DFT results

a free-standing (-111) slab of monoclinic (P21/c) ZrO$_2$ with 2 cation layers (pristine surface) was studied in r2SCAN+rVV10 (remark: not checked against measurements; rough), where its energy of a triplet state above the singlet equals 4.5 eV.